Computed values

## NiAuAgSn2 (#156)
OFR2 results
volume: 19.0 Å³/atom

## Ni
DFT-r2SCAN results
net magnetic moment: 0.73 μB/atom
measured: saturation moment per atom 0.616 μB (extrapolated to 0 K)

## KBa2O6Br (#148)
DFT-r2SCAN results
formation energy: -1.56 eV/atom

## InGaNAs (#8)
PET-OMat-S (machine-learned potential) results
shear modulus (Hill average): 37.83 GPa
Young's modulus (Hill average): 98.00 GPa
Poisson's ratio (Hill average): 0.295
Vickers hardness (empirical estimate): 5.713 GPa
longitudinal speed of sound in a polycrystal: 4.725 km/s
transverse speed of sound in a polycrystal: 2.548 km/s

## PbHg3S2Se2 (#42)
DFT-PBEsol results
lowest optical phonon at the zone centre (negative if imaginary): 17.19 cm⁻¹

## Cs4RbCuO2Se (#123)
DFT-HSE06 results
formation energy: -1.07 eV/atom

## Ge4RuCo4Ni (P4/mmm)
PET-OMat-S (machine-learned potential) results
remark: without LO-TO splitting
highest zone-center phonon frequency: 256 cm-1

## V2Ir3Cd (#123)
PET-OMAD-S (machine-learned potential) results
shear modulus (Hill average): 74.46 GPa
Young's modulus (Hill average): 201.0 GPa
elastic constant C11: 367.3 GPa
elastic constant C12: 101.4 GPa
elastic constant C13: 198.4 GPa
elastic constant C33: 274.2 GPa

## Mg3RuPd2Si3 (#189)
SCAN results
remark: doubtful: it includes the strain energy of another functional's geometry
formation energy: -0.54 eV/atom

## PbHfO3 (#46), strained +4.5% in shear between [001] and [010]
DFT-PBEsol results
mean electron effective mass: 0.44 m_e

## AgFeSnSe4 (#74), under biaxial strain of +1% in the (001) plane
DFT-r2SCAN results
net magnetic moment: 0.14 μB/atom

## PdSi2 (Fm-3m)
OFR2 results
formation energy: -0.17 eV/atom

## TiCoNi2Ge2 (P4mm), on the lattice of TiPdNi2Ge2
PBEsol+DMFT results
calculated band gap: 0.00 eV

## CoAlY (Pnma)
DFT-r2SCAN results
volume: 17.8 Å³/atom

## SnP2 (#205)
DFT-PBEsol results
volume: 20.8 Å³/atom

## MnGa2SbO8 (#65), under 10 GPa pressure
DFT-HSE06 results
volume: 9.8 Å³/atom

## SrMoS4 (#141), under biaxial strain of +1.5% in the (001) plane
PET-OMat-S+D3(BJ) (machine-learned potential) results
energy relative to the unstrained cell: 2.251 meV/atom
mean in-plane stress, positive in tension: 0.815 GPa

## Ga2AlP3 (#8), under biaxial strain of -1% in the (010) plane
DFT-r2SCAN results
volume: 20.0 Å³/atom

## RbTe (P-62m), at 1 GPa
DFT-HSE06 results
volume: 45.1 Å³/atom

## CrIrCoSn (#216)
SevenNet-0 (machine-learned potential) results
formation energy: -0.05 eV/atom

## In2Ga2PSb3 (P-4m2)
DFT-PBEsol results
remark: without LO-TO splitting
highest zone-center phonon frequency: 287 cm-1

## CeScNi2Bi2 (#115)
DFT-PBEsol results
volume: 21.4 Å³/atom

## ZnGeF6 (P-31c)
SevenNet-0 (machine-learned potential) results
lowest optical phonon at the zone centre (negative if imaginary): 83.40 cm⁻¹

## Rb2AlF6 (P-3m1), at 15 GPa
DFT-PBEsol results
density of states within about 0.2 eV of the Fermi level: 1.423 states/eV per atom
shear modulus (Hill average): 23.31 GPa
Young's modulus (Hill average): 64.98 GPa
elastic constant C11: 140.3 GPa
elastic constant C12: 86.99 GPa
elastic constant C13: 82.80 GPa

## NiAg7 (#225)
MACE-MPA-0 (machine-learned potential) results
bulk modulus: 91 GPa

## Fe3Ni (#223)
DFT-PBEsol results
net magnetic moment: 2.11 μB/atom

## CdZn2SeTe2 (P3m1), +1.5% uniaxial strain along [11-20], other dimensions held
DFT-PBEsol results
energy relative to the unstrained cell: 1.349 meV/atom
uniaxial stress, positive in tension: 1.139 GPa

## CaLaAgS2Se (#63)
evGW@r2SCAN results
calculated band gap: 3.37 eV

## C3H5AuFAs (#11)
rVV10 results
formation energy: -0.01 eV/atom

## InGaCl6 (C2), on the lattice of InAlCl6
rev-vdW-DF2 results
bulk modulus: 21 GPa

## CoPO (P213)
WC results
formation energy: -1.06 eV/atom

## Zn5HgSSe5 (R3), on the lattice of Cd5HgSSe5
DFT-HSE06 results
mean distance to the nearest neighbour: 2.614 Å
mean distance from the Zn site to its 4 nearest neighbours: 2.623 Å